Calculated properties

| Formula | Symmetry | Method | Remark | Energy of mixing from ZrGeSi and HfGeSi in the F222 structure [meV/atom] |
|---|---|---|---|---|
| orthorhombic HfZr3Ge4Si4 | C222 | DFT (PBE) | doubtful: it includes the strain energy of another functional's geometry | -0.594 |